First-principles data

compound; symmetry; method; excess enthalpy over a mechanical mixture of Pm In4Ga3AlN8 and Pm Y4Ga3AlN8 [meV/atom]
monoclinic AlGa3In2Y2N8; Pm; PBE; 17.88